gas-phase reaction AlCpI2 → AlCpI + I; a collision-limit estimate on CCSD(T)//PBE0-D3(BJ) with Lindemann falloff (remark: not checked against measurements); upper-limit log10 k (k in s⁻¹) at 300 °C with 100 Pa of N$_{2}$ as bath gas -11.6
clean Mo(110), reaction Hf(NMe2)4 → C8H23HfN4* + H* (by C-H scission; Hf(NMe2)4 = tetrakis(dimethylamido)hafnium) at a full inhibitor layer of butanethiol (bound by BuSH → C4H9S* + ½ H2; 5.9 per nm²), less one molecule per cell,, 1.54 nm² cell; r2SCAN+rVV10 (remark: an unconfirmed saddle); d$_{TS}$(C–H), reacting atoms 1.94 Å; d$_{TS}$(H–Mo), reacting atoms 1.98 Å; d$_{TS}$(C–Mo), reacting atoms 3.46 Å
β-gallium oxide [C2/m, No. 12], S incorporated on the O sublattice, charge +2, on the O site with 3 Ga at 1.84 to 1.94 Å; r²SCAN (remark: such values missed their lab check); oxygen 1s initial-state core-level shift (CLS) in binding energy with respect to the pristine crystal, for the one atom with the highest value among 3 inequivalent types 3.0 Å from the center of the defect 0.95 eV; initial-state O 1s BE shift vs. pristine bulk (one atom, 3.1 Å from defect center) 0.72 eV; initial-state O 1s BE shift vs. pristine bulk (one atom, 3.2 Å from defect center) 0.80 eV; initial-state O 1s BE shift vs. pristine bulk (one atom, 4.3 Å from defect center) 1.03 eV
solid ZnF$_{2}$ [P42/mnm], etch reaction ZnF2(s) + H(Me2amd)(g) → ZnF(Me2amd)(g) + HF(g) (Me2amd = N,N'-dimethylacetamidinate); RPBE//r2SCAN+rVV10 (remark: only r2SCAN+rVV10 has a lab check's verdict); energy of the overall reaction per atom removed 1.31 eV
nitrogen–vanadium neutral-atom pair in isolation, lowest electronic state found, relative to the separate atoms; scalar-relativistic ωB97M-V (remark: not checked against measurements); V(r = 0.35 Å) 981.8 eV; V(r = 0.4 Å) 710.3 eV; V(r = 0.45 Å) 524.8 eV; V(r = 0.5 Å) 387.4 eV; V(r = 0.6 Å) 208.1 eV; V(r = 0.7 Å) 110.7 eV
formation of [VO(C$_{2}$H$_{5}$NO$_{2}$)(OH)$_{2}$(H$_{2}$O)$_{2}$]⁺ from [VO$_{2}$(H$_{2}$O)$_{4}$]⁺ and C$_{2}$H$_{5}$NO$_{2}$ in aqueous solution with release of H$_{2}$O, ligand, in any protonation state: glycinate; DLPNO-CCSD(T)/CBS//B3LYP-D4 plus ωB97M-V/SMD solvation with no outer waters (remark: not checked against measurements, and ωB97M-V/SMD's mean absolute error on binding constants is 8.1 log units); logarithm of the equilibrium constant (log_10 K) at 25 °C 0.0
α-gallium nitride, F–F complex ($\mathrm{F_{i}}$–$\mathrm{F_{i}}$), charge -1, spin 1/2, about Cs symmetry, nucleus: N with 4 Ga at 1.92 to 1.97 Å, 2.69 Å from the atom with the most spin, mean of 2 alike; HSE; ¹⁴N isotropic hyperfine coupling constant 9.53 MHz; b(¹⁴N) in A∥ = a + 2b 2.79 MHz; ¹⁴N quadrupole coupling constant e²qQ/h -0.58 MHz; η 0.38; site spin magnetisation (Voronoi-cell integration) 0.048 electrons; net s-electron spin within the atom's projector augmented-wave sphere 0.004 electrons
GaN:Sc (8.33 cat%), layered hexagonal structure with the layers fixed flat, clamped to the wurtzite phase's (0001) plane at -2% biaxial strain, one quasi-random Ga44Sc4N48 cell; r2SCAN+rVV10; average Bader charge of Ga 1.67 e; average Bader charge of Sc 1.91 e; average Bader charge of N -1.69 e
the reaction CH2C(CH2)CH2O* → tmm* + O* on Ru(0001), tmm: trimethylenemethane; RPBE//rev-vdW-DF2; E$_{a}$ from the adsorbed reactant 0.68 eV
reaction (EtCp)* → cyclo[C(CHCH3)CHCHCHCH]* + H* on Si-terminated CoSi2(111); r2SCAN+rVV10//rev-vdW-DF2 (remark: not checked against measurements); surface reaction energy ΔE, each adsorbate in its own cell -0.17 eV
the reaction Al(CH2CHCH2)Cl2* → Al(CH2CHCH2)Cl* + Cl* on Al/Ni-terminated NiAl(110); harmonic transition-state theory on r2SCAN+rVV10//rev-vdW-DF2 (remark: the same calculation in rev-vdW-DF2 missed its lab check on barriers); log10 of the forward rate coefficient in s⁻¹ at 200 °C 9.2; log10 of the forward rate coefficient in s⁻¹ at 300 °C 9.9; log10 of the forward rate coefficient in s⁻¹ at 400 °C 10.4; log10 of the reverse rate constant in s⁻¹ at 300 °C, per site at unit coverages 11.4; log10 of the reactive uptake coefficient per gas-surface collision at T = 300 °C 0.0
the aqueous conversion of [As(HPO4)(OH)4]⁻ (trigonal bipyramidal, singlet, ligand bound by 1 phosphoryl O, protonated at phosphoryl O) to [AsO(HPO4)(OH)2]⁻ (tetrahedral, singlet, ligand bound by 1 phosphoryl O, protonated at phosphoryl O), balanced by liquid water; ligand, in any protonation state: phosphate; LC-ωPBE-D3(BJ)/SMD//B3LYP-D4 with no outer waters (remark: not checked against measurements); standard Gibbs free energy change at 25 °C -4.7 kJ mol⁻¹
amorphous SiO$_{2}$ with 4.1 OH groups/nm², C atom (in C2F3O2; bonded to 3 F and C) of the adsorbed product of the step OH* + CF3COOH → O2CCF3* + H2O, coverage 0.69 per nm²; r2SCAN ΔSCF on r2SCAN+rVV10 geometries (remark: not checked against measurements; one small patch, and a learned potential made the glass; the surface is metastable, as it has a lower form; the product may have lower forms); C 1s CLS vs. the C site with 3 F and one C as bonded neighbors in gas-phase CF$_{3}$COOH -0.64 eV; initial-state C 1s CLS vs. C with 3 F and one C as nearest neighbors in CF$_{3}$COOH vapor 0.10 eV; final-state contribution to the C 1s core-level shift relative to C bonded to 3 F and C in gas-phase CF$_{3}$COOH -0.74 eV
adlayer of tmeda on Si-terminated NiSi2(111), 1.54 nm² cell, tmeda: tetramethylethylenediamine; r2SCAN+rVV10//rev-vdW-DF2 (remark: not checked against measurements); average adsorption energy per adsorbate at a coverage of 0.7 nm⁻² (negative if bound) -1.79 eV; average adsorption energy per adsorbate at a coverage of 1.3 nm⁻² (negative if bound) -1.59 eV; average adsorption energy per adsorbate at a coverage of 2.6 nm⁻² (negative if bound) -1.37 eV
heavily aluminum-doped ZnO (P63mc, 6.25% of the zinc replaced, 2.6×10²¹ dopant atoms/cm³), periodic array of neutral dopants, at the undoped r2SCAN lattice; r²SCAN (remark: not checked against measurements); average relative lattice constant change expected on relaxing the supercell -0.033 %; relative c-axis expansion expected on cell optimization 0.151 %; in-plane lattice strain (⊥ c) on relaxing the cell -0.126 %; ratio of linear lattice strain to dopant concentration, ε/N -0.13 Å³; theoretical ΔE$_{g}$ from dopant-induced strain only -0.002 eV
bare m-HfO$_{2}$(-111) surface, surface O atom (bonded to 2 Hf, and to Si of the adsorbate; 0.2 Å above the adsorbate-free surface's top heavy atom) beside reacted Si2Cl6 (split into Cl4Si2 (on Hf and O) and 2 × Cl (on Hf)), coverage 0.76 per nm²; HSE06 ΔSCF on r2SCAN+rVV10 geometries (remark: its lab check passed, but had no case like this; other products may be lower); O 1s XPS peak position on a binding-energy scale zeroed at the adsorbate-free surface's vacuum level and calibrated with one measured line 536.86 eV; O 1s chemical shift referenced to the substrate's own O 1s line 1.38 eV